tetragonal IrSc₂Si₂ in #127 by r²SCAN → volume 16.5 Å³/atom